reaction AlH2(N(CH3)2)* → AlH(N(CH3)2)* + H* on Al/Cu-terminated η2-CuAl(001) (axes b < c < a)
functional: RPBE//rev-vdW-DF2
remark: this method puts whole depositions too far uphill
energy change of the surface reaction, each species adsorbed on its own: 0.15 eV

otherwise bare GaAs(110), reaction H* + H* → H2(g) (recombinative desorption) at two bonded surface atoms (Ga-H and P-H), 1.35 nm² cell
functional: RPBE//r²SCAN+rVV10
remark: not checked against measurements
ΔE to the non-interacting products (reaction energy): 0.18 eV
reaction energy ΔE before by-product desorption, products adsorbed: 0.25 eV
energy of desorption of the gaseous product: -0.07 eV

SiH$_2$Cl$_2$(ads) → SiH$_2$Cl(ads) + Cl(ads) on C54 TiSi$_2$(111) (Si termination, C$_6$H$_6$ precoverage 1.7 nm⁻²), 1.82 nm² cell
functional: optB88-vdW//rev-vdW-DF2
remark: not checked against measurements; it may split as it lands
energy change of the surface reaction, each species adsorbed on its own: -0.39 eV

dissociation of adsorbed cyclo[CH$_2$CH$_2$CH$_2$CH$_2$CH$_2$CH$_2$CHCH] into cyclo[CH$_2$CH$_2$CH$_2$CHCH$_2$CH$_2$CHCH]* and H* on Rh(100)
functional: r²SCAN+rVV10//rev-vdW-DF2
remark: not checked against measurements
energy change of the surface reaction, each species adsorbed on its own: -0.04 eV

cleavage of SiH$_3$Cl* into SiH$_3$* + Cl* on a NbSi$_2$(10$\bar{1}$2) slab terminated by Si and pre-covered by 7.8 CH$_3$O per nm², 1.53 nm² cell
functional: optB88-vdW//rev-vdW-DF2
remark: not checked against measurements; the surface itself rearranges; an adsorbed state may be short-lived; it may split as it lands; the layer rearranges into a higher form than its reference, and a lower one may exist
energy change of the surface reaction, each species adsorbed on its own: 0.55 eV

dissociation of adsorbed H$_2$O$_2$ into 2 adsorbed OH on Ir(111) with 7.8 preadsorbed CO per nm², 1.03 nm² cell
functional: RPBE//rev-vdW-DF2
remark: not checked against measurements
energy change of the surface reaction, each species adsorbed on its own: -1.87 eV

H-precovered InN(0001), reaction site excepted, reaction CH3* + H* → CH4(g) (recombinative desorption) at two neighbouring top atoms (In-CH3 and In-H), H on three top atoms in four, 1.30 nm² cell
functional: r²SCAN+rVV10
remark: not checked against measurements; its electronic state is in doubt
reaction energy ΔE before by-product desorption, products adsorbed: 0.17 eV
energy of desorption of the gaseous product: 0.27 eV

fragmentation of surface-bound Ni(CH$_2$CHCH$_2$)(CH$_2$CHCH) into Ni(CH$_2$CHCH$_2$) and CH$_2$CHCH adsorbates on NiSi(010) (Ni and Si in the terminating layer, unit cell edges b < a < c)
functional: optB88-vdW//rev-vdW-DF2
remark: this method puts whole depositions too far uphill
energy change of the surface reaction, each species adsorbed on its own: -0.84 eV

Ge-terminated Si(001)-2×1, otherwise clean, reaction AsH* → As* + H* (decomposition of an adsorbed fragment; the group's H moves to a surface Ge atom that is bonded to its site) bridging neighbouring atoms of two dimers in one row (Ge and Ge), 2.36 nm² cell
functional: rev-vdW-DF2//r²SCAN+rVV10
remark: not checked against measurements
reaction energy ΔE: 0.35 eV
reaction energy (to the product, at the best site found): -0.62 eV

the reaction HCOOH* → HCOO* + H* on Ru(0001) precovered with 1.3 dmbd per nm², 1.59 nm² cell, dmbd: 2,3-dimethylbutadiene
functional: RPBE//rev-vdW-DF2
remark: not checked against measurements
energy change of the surface reaction, each species adsorbed on its own: -0.87 eV

silicon-rich a-SiN:H ([H] = 13 at.%, cell composition Si$_{52}$N$_{56}$H$_{16}$), reaction Si-H + H2 → Si-H + H2 of one molecule with one Si-H bond, mean over 3 typical bonds
functional: r²SCAN on r²SCAN+rVV10 geometries
remark: the same calculation in r2SCAN+rVV10 missed its lab check on reaction energies; the glass is a bond-switching model; an exchange, so it measures only a rearrangement of the glass
ΔE$_r$ (free gas + empty glass → reacted glass + free gaseous byproduct, < 0 if favorable): 0.00 eV

the reaction W(CO)4* → W(CO)3* + CO* on W(110)
functional: optB88-vdW//rev-vdW-DF2
remark: this method puts whole depositions too far uphill; a ligand is bound by another atom than usual
energy change of the surface reaction, each species adsorbed on its own: -0.12 eV

H elimination from adsorbed SiH$_2$I$_2$ to adsorbed SiHI$_2$ on Si-terminated PtSi(011) (lattice axes b < a < c) carrying 6.3 Cl/nm², 1.58 nm² cell
functional: optB88-vdW//rev-vdW-DF2
remark: not checked against measurements; the surface itself rearranges
energy change of the surface reaction, each species adsorbed on its own: 0.37 eV

reaction Al(C2H5)2(Cp)* → Al(C2H5)2* + (Cp)* on Al-terminated NiAl(100)
functional: r²SCAN+rVV10//rev-vdW-DF2
remark: this method puts whole depositions too far uphill; an adsorbate's ring lies on the surface, and has nearly left its metal
energy change of the surface reaction, each species adsorbed on its own: -0.66 eV

hydroxylated monoclinic HfO$_2$($\bar{1}$11) with 2.3×10¹⁴ cm⁻² terminal and 2.3×10¹⁴ cm⁻² bridging OH groups, reaction O-H* + O-Hf(OtBu)3* → (O)2Hf(OtBu)2* + tBuOH (later ligand exchange; following O-H* + Hf(OtBu)4 → O-Hf(OtBu)3* + tBuOH; the grafted Hf is bonded to two O of the surface), 1.31 nm² cell
functional: ωB97M-V//r²SCAN+rVV10
remark: not checked against measurements; may be largely strain; other bonds change too
ΔE to the non-interacting products (reaction energy): 2.27 eV
energy of desorption of the gaseous product: 1.02 eV

chlorine abstraction by AlI$_3$* from ZrCpCl3*, yielding ZrCpCl2* + AlClI$_3$*, on the Al termination of D0_23-ZrAl$_3$(110)
functional: r²SCAN+rVV10//rev-vdW-DF2
remark: this method puts whole depositions too far uphill
energy change of the surface reaction, each species adsorbed on its own: 0.58 eV

surface reaction CH$_3$O_ads → CH$_3$_ads + O_ads on CoSi$_2$(110), Co/Si termination
functional: rev-vdW-DF2
remark: not checked against measurements
energy change of the surface reaction, each species adsorbed on its own: -0.97 eV

non-crystalline GeSe, reaction Ge-Ge + NH3 → Ge-NH2 + H-Ge of one molecule with one Ge-Ge bond, at one 2.47 Å bond picked as typical, with the attacked Ge bonded to 2 Se and 2 Ge, and the leaving Ge to 2 Se and 2 Ge at angles of 91°, 102° and 151° to the bond
functional: r²SCAN+rVV10
remark: this method missed its lab check on reaction energies; a learned potential made the glass
Δ$_r$E relative to the infinitely separated molecule and glass, negative if exoergic: 1.75 eV

loss of one O atom from adsorbed OC(O)CHC(O)O to the Pt(111) surface, leaving OC(O)CHCO* and O*
functional: rev-vdW-DF2
remark: not checked against measurements
energy change of the surface reaction, each species adsorbed on its own: 0.01 eV

reaction Cu(dmap)2* → Cu(dmap)* + dmap* on Al-terminated θ-CuAl2(001) precovered with 10.9 O per nm², 1.83 nm² cell, dmap: 1-dimethylamino-2-propoxide
functional: r²SCAN+rVV10//rev-vdW-DF2
remark: this method puts whole depositions too far uphill; the surface itself rearranges; the layer rearranges into a higher form than its reference, and a lower one may exist; an adsorbed state may be short-lived; it may split as it lands; the layer rearranges into a lower form than its reference; the layer has a lower arrangement that the search missed
energy change of the surface reaction, each species adsorbed on its own: -2.61 eV

mono-F-terminated Ge(100)-(2×1) (one F bonded to each dimer atom), etch step (*Ge)2GeF2 + Cl(g) → (*Ge)GeClF2 + *Ge• (Cl• breaking the Ge-Ge back bond; once the site has reacted with 1 F2), 1.28 nm² cell
functional: rev-vdW-DF2//r²SCAN+rVV10
remark: not checked against measurements; its electronic state is in doubt; without the halogen atom's spin-orbit coupling
reaction energy from the separated reactants to the product: -1.95 eV

Ti(CH$_3$)$_2$* + H* → Ti(CH$_3$)* + CH$_4$* step on the (0001) surface of Ti$_5$Si$_3$ with mixed Si/Ti termination
functional: r²SCAN+rVV10//rev-vdW-DF2
remark: this method puts whole depositions too far uphill; run without spin, with rev-vdW-DF2's change with spin added; the program warned about an electronic state
energy change of the surface reaction, each species adsorbed on its own: 1.42 eV

elementary step WO$_2$Cl$_2$* → WO$_2$Cl* + Cl* on the Si termination of tetragonal WSi$_2$(112) at 12.9 nm⁻² O precoverage, 1.24 nm² cell
functional: RPBE//rev-vdW-DF2
remark: this method puts whole depositions too far uphill; the surface itself rearranges; an adsorbed state may be short-lived; it may split as it lands; the layer rearranges into a higher form than its reference, and a lower one may exist; may include a further rebuilding of the surface
energy change of the surface reaction, each species adsorbed on its own: -0.14 eV

amorphous Si2N2O with 1.7 NH2, 3.4 OH and 3.4 NH per nm², etch step (*NH)2(*O)SiF + HF(g) → (*NH)(*O)SiF2 + *NH2 (HF breaking the Si-N back bond, with a neighbouring group of the surface as the proton's relay), at a site where one Si atom starts bonded to F at 1.59, O at 1.64, N at 1.69, N at 1.71 Å, 1.18 nm² cell
functional: RPBE//r²SCAN+rVV10
remark: not checked against measurements; its edge-sharing tetrahedra may be unusually reactive; one patch of a glass that a learned potential made; one site of one small amorphous model; the surface is metastable, as it has a lower form
reaction energy from the separated reactants to the product: -0.69 eV